First-principles data

DFT (PBEsol) gives LaFrO₂ [P6₃/mmc, hexagonal] (with the lattice vectors of FrYO₂) a lowest optical phonon at the zone centre (negative if imaginary) of 38.82 cm⁻¹, a mean electronic relative permittivity of 4.712, a long-wavelength refractive index (mean over directions) of 2.171 and a birefringence (extraordinary less ordinary index) of -0.082. DFT (PBEsol) predicts that NiCaBa [P2₁/m, monoclinic] (uniaxial [100] strain of +2%) has a lowest optical phonon at the zone centre (negative if imaginary) of 49.95 cm⁻¹. DFT (PBEsol) predicts that VHfN₂ [I4₁/amd, tetragonal] (remark: not the ground state) has a lowest optical phonon at the zone centre (negative if imaginary) of -71.95 cm⁻¹. DFT (PBEsol) predicts that Al₂In₂NSb₃ [Pmm2, orthorhombic] has a lowest optical phonon at the zone centre (negative if imaginary) of 30.82 cm⁻¹.